Simulation summary

## h-BN in P6_3/mmc, #194, C-on-B substitution, at the measured lattice, charge 0, spin 1/2, about C3v symmetry, nucleus: B with 3 N at 1.44 to 1.45 Å, 2.49 Å from the atom with the most spin, mean of 6 alike
HSE06 results
remark: in a test radical the isotropic part was over 25% off the all-electron value
isotropic ¹¹B hyperfine coupling a: 1.57 MHz
axial ¹¹B hyperfine coupling b (A∥ = a + 2b): 1.72 MHz